Calculations on PdRh₃Te₈ (C2/m) with r2SCAN+rVV10 yield an occupation n_5p per Te atom of 4.1 and a centroid of the occupied Te 5p PDOS (EF = 0) of -3.25 eV.
With DFT-r2SCAN, we obtain for MnCuSb2 (P-3m1) an occupation n_3d per Mn atom of 5.6, a centroid of the occupied Mn 3d PDOS (EF = 0) of -3.22 eV, an occupation n_3d per Cu atom of 9.7, a centroid of the occupied Cu 3d PDOS (EF = 0) of -3.35 eV, an occupation n_5s per Sb atom of 1.8 and a centroid of the occupied Sb 5s PDOS (EF = 0) of -9.56 eV.
Calculations on Zr₄CoNiAs₂ (Pm) with DFT-r2SCAN yield an occupation n_4d per Zr atom of 3.1, a centroid of the occupied Zr 4d PDOS (EF = 0) of -2.11 eV, an occupation n_3d per Co atom of 7.8, a centroid of the occupied Co 3d PDOS (EF = 0) of -2.09 eV, an occupation n_3d per Ni atom of 8.8 and a centroid of the occupied Ni 3d PDOS (EF = 0) of -2.28 eV.
With DFT-r2SCAN, we obtain for TaNbZn (Cmme) an occupation n_5d per Ta atom of 4.0, a centroid of the occupied Ta 5d PDOS (EF = 0) of -1.74 eV, an occupation n_4d per Nb atom of 4.5, a centroid of the occupied Nb 4d PDOS (EF = 0) of -1.83 eV, an occupation n_3d per Zn atom of 10 and a centroid of the occupied Zn 3d PDOS (EF = 0) of -7.57 eV.
With r2SCAN+U, we obtain for NaCo(SO₄)F·2H₂O (P2₁/m) an occupation n_2p per O atom of 5.0, a band center ε_2p − E_VBM of occupied O states of -3.98 eV, an occupation n_2p per F atom of 5.8 and a band center ε_2p − E_VBM of occupied F states of -3.72 eV.
With r2SCAN+rVV10, we obtain for LaGa₂Br₅ (C2/c) an occupation n_5d per La atom of 1.6, an occupation n_4f per La atom of 0.2, a band center ε_4f − E_VBM of occupied La states of -2.16 eV, an occupation n_4s per Ga atom of 1.9, a band center ε_4s − E_VBM of occupied Ga states of -3.31 eV and an occupation n_4p per Ga atom of 1.0.
With DFT-r2SCAN, we obtain for AcRuTlH₆ (P3m1) an occupation n_6d per Ac atom of 1.9, a band center ε_6d − E_VBM of occupied Ac states of -3.71 eV, an occupation n_5f per Ac atom of 0.5, a band center ε_5f − E_VBM of occupied Ac states of -2.97 eV, an occupation n_4d per Ru atom of 7.4 and a band center ε_4d − E_VBM of occupied Ru states of -1.95 eV.
With r2SCAN+U, we obtain for RbBa₂PuO₆ (P2₁/c) an occupation n_4p per Rb atom of 5.9, a band center ε_4p − E_VBM of occupied Rb states of -9.21 eV, an occupation n_5p per Ba atom of 5.9, a band center ε_5p − E_VBM of occupied Ba states of -10.63 eV, an occupation n_6d per Pu atom of 1.7 and a band center ε_6d − E_VBM of occupied Pu states of -2.82 eV.
Calculations on FeZnGe (Pmmm) with DFT-r2SCAN yield an occupation n_3d per Fe atom of 7.0, a centroid of the occupied Fe 3d PDOS (EF = 0) of -2.30 eV, an occupation n_3d per Zn atom of 10, a centroid of the occupied Zn 3d PDOS (EF = 0) of -7.06 eV, an occupation n_4s per Ge atom of 1.5 and a centroid of the occupied Ge 4s PDOS (EF = 0) of -9.11 eV.
With DFT-r2SCAN, we obtain for TiTa₂Sn (Cmcm) an occupation n_5p per Sn atom of 3.1 and a centroid of the occupied Sn 5p PDOS (EF = 0) of -2.89 eV.
With DFT-r2SCAN, we obtain for Cs (caesium) (Cmcm) an occupation n_5p per Cs atom of 6.0 and a centroid of the occupied Cs 5p PDOS (EF = 0) of -11.27 eV.
With r2SCAN+rVV10, we obtain for Ba3Cd2Sb4 (C2/m) an occupation n_5p per Sb atom of 4.5 and a centroid of the occupied Sb 5p PDOS (EF = 0) of -1.95 eV.
With r2SCAN+rVV10, we obtain for TlBiS₂ (thallium bismuth disulfide) (R3̄m) an occupation n_6s per Tl atom of 1.9, a band center ε_6s − E_VBM of occupied Tl states of -4.71 eV, an occupation n_6p per Tl atom of 1.0, an occupation n_6s per Bi atom of 2.0, a band center ε_6s − E_VBM of occupied Bi states of -10.36 eV and an occupation n_6p per Bi atom of 2.2.
Calculations on BaYPd₈B₂ (P6/mmm) with DFT-r2SCAN yield an occupation n_2p per B atom of 2.4 and a centroid of the occupied B 2p PDOS (EF = 0) of -4.79 eV.
With r2SCAN+rVV10, we obtain for BiCuP₂Se₆ (R3̄) an occupation n_4p per Se atom of 4.4 and a band center ε_4p − E_VBM of occupied Se states of -2.73 eV.
Calculations on Ca₂Cu₂In (C2/c) with DFT-r2SCAN yield an occupation n_3d per Cu atom of 9.8, a centroid of the occupied Cu 3d PDOS (EF = 0) of -2.95 eV, an occupation n_5s per In atom of 1.6, a centroid of the occupied In 5s PDOS (EF = 0) of -5.55 eV, an occupation n_5p per In atom of 3.4 and a centroid of the occupied In 5p PDOS (EF = 0) of -1.85 eV.
Calculations on Y₅MgPd₆ (Immm) with DFT-r2SCAN yield an occupation n_4d per Y atom of 2.0, a centroid of the occupied Y 4d PDOS (EF = 0) of -2.50 eV, an occupation n_4d per Pd atom of 9.3 and a centroid of the occupied Pd 4d PDOS (EF = 0) of -3.39 eV.
Calculations on NbVGa (Imma) with DFT-r2SCAN yield an occupation n_4d per Nb atom of 4.2, a centroid of the occupied Nb 4d PDOS (EF = 0) of -1.79 eV, an occupation n_3d per V atom of 3.9, a centroid of the occupied V 3d PDOS (EF = 0) of -1.51 eV, an occupation n_4s per Ga atom of 1.0 and a centroid of the occupied Ga 4s PDOS (EF = 0) of -7.26 eV.
With r2SCAN+rVV10, we obtain for C₁₀H₁₄ClN₃O₂ (Cc) an occupation n_2p per N atom of 3.5, a band center ε_2p − E_VBM of occupied N states of -5.48 eV, an occupation n_3p per Cl atom of 5.7 and a band center ε_3p − E_VBM of occupied Cl states of -1.13 eV.
With DFT-r2SCAN, we obtain for MgRh₄Si₆ (I4̄2m) an occupation n_4d per Rh atom of 8.4, a centroid of the occupied Rh 4d PDOS (EF = 0) of -4.02 eV, an occupation n_3p per Si atom of 2.7 and a centroid of the occupied Si 3p PDOS (EF = 0) of -4.14 eV.
With DFT-r2SCAN, we obtain for CrMn₄Co₁₀Ge₅ (R3̄m) an occupation n_3d per Cr atom of 5.2, a centroid of the occupied Cr 3d PDOS (EF = 0) of -1.94 eV, an occupation n_3d per Mn atom of 5.8, a centroid of the occupied Mn 3d PDOS (EF = 0) of -2.40 eV, an occupation n_3d per Co atom of 8.0 and a centroid of the occupied Co 3d PDOS (EF = 0) of -1.99 eV.
With r2SCAN+rVV10, we obtain for Ba₂HfS₄ (Pnma) an occupation n_5p per Ba atom of 6.0, a band center ε_5p − E_VBM of occupied Ba states of -12.10 eV, an occupation n_5d per Hf atom of 2.9, an occupation n_3p per S atom of 5.0 and a band center ε_3p − E_VBM of occupied S states of -1.52 eV.
With DFT-r2SCAN, we obtain for YMg₁₁Ag (C2/m) an occupation n_4d per Y atom of 2.7, a centroid of the occupied Y 4d PDOS (EF = 0) of -1.10 eV, an occupation n_4d per Ag atom of 9.9 and a centroid of the occupied Ag 4d PDOS (EF = 0) of -5.31 eV.
With DFT-r2SCAN, we obtain for HfTiZnGa (I4̄m2) an occupation n_5d per Hf atom of 3.4, a centroid of the occupied Hf 5d PDOS (EF = 0) of -2.12 eV, an occupation n_3d per Ti atom of 3.0, a centroid of the occupied Ti 3d PDOS (EF = 0) of -1.46 eV, an occupation n_3d per Zn atom of 9.9 and a centroid of the occupied Zn 3d PDOS (EF = 0) of -7.42 eV.
Calculations on Tb12Re5C15 (P-62m) with DFT-r2SCAN yield an occupation n_5d per Tb atom of 2.0, a centroid of the occupied Tb 5d PDOS (EF = 0) of -3.34 eV, an occupation n_5d per Re atom of 5.6, a centroid of the occupied Re 5d PDOS (EF = 0) of -3.57 eV, an occupation n_2p per C atom of 3.2 and a centroid of the occupied C 2p PDOS (EF = 0) of -3.88 eV.
With r2SCAN+U+rVV10, we obtain for K₂AgCuCl₆ (C2/m) an occupation n_3p per Cl atom of 5.6 and a centroid of the occupied Cl 3p PDOS (EF = 0) of -2.44 eV.
Calculations on Cs₃La₂NpTe₆ (C2/m) with r2SCAN+rVV10 yield an occupation n_5f per Np atom of 4.2, a band center ε_5f − E_VBM of occupied Np states of -0.45 eV, an occupation n_5s per Te atom of 1.7, a band center ε_5s − E_VBM of occupied Te states of -10.36 eV, an occupation n_5p per Te atom of 4.8 and a band center ε_5p − E_VBM of occupied Te states of -1.83 eV.
Calculations on C₉H₈MgN₂O₆ (Cc) with r2SCAN+rVV10 yield an occupation n_2p per O atom of 4.9 and a band center ε_2p − E_VBM of occupied O states of -3.70 eV.
Calculations on SrFeF₄ (I4/mcm) with r2SCAN+U yield an occupation n_3d per Fe atom of 6.1, a band center ε_3d − E_VBM of occupied Fe states of -3.49 eV, an occupation n_2p per F atom of 5.8 and a band center ε_2p − E_VBM of occupied F states of -4.54 eV.
Calculations on Pd₈P₂Te (C2/m) with DFT-r2SCAN yield an occupation n_4d per Pd atom of 9.2, a centroid of the occupied Pd 4d PDOS (EF = 0) of -3.23 eV, an occupation n_3p per P atom of 3.4, a centroid of the occupied P 3p PDOS (EF = 0) of -5.54 eV, an occupation n_5s per Te atom of 1.8 and a centroid of the occupied Te 5s PDOS (EF = 0) of -12.51 eV.
Calculations on C₁₃H₉NO₄ (P1̄) with r2SCAN+rVV10 yield an occupation n_2p per N atom of 1.9 and a band center ε_2p − E_VBM of occupied N states of -8.88 eV.
With r2SCAN+rVV10, we obtain for LaBr2F (R3m) an occupation n_2p per F atom of 5.4 and a band center ε_2p − E_VBM of occupied F states of -4.47 eV.